Calculated properties

W4Si3Ge5 [Imm2], at 15 GPa by r²SCAN => mean density of states in a window of roughly ±0.4 eV centred on EF 0.147 states/eV per atom